[PET-MAD-S 1.6 (machine-learned potential)] AlInPSb in No. 156: C44 = 22.22 GPa, isotropic Poisson ratio (VRH) = 0.288, Vickers hardness (empirical model) = 4.236 GPa, polycrystalline longitudinal elastic wave velocity vl = 4.604 km s⁻¹, polycrystalline transverse sound velocity = 2.511 km s⁻¹, Debye temperature ΘD from the average sound velocity = 276.3 K